First-principles data

| crystal | symmetry | functional | heat of formation [eV atom⁻¹] |
|---|---|---|---|
| Ca₄N₂S | Cmcm | DFT-r2SCAN | -1.4 |
| Sc2VTe4 | Cm | DFT-r2SCAN | -1.2 |
| ZnMg₃Te₄ | Pmn2₁ | DFT-r2SCAN | -0.9 |
| HgGeSb₂ | I4̄2d | HSE06+D3 | 0.1 |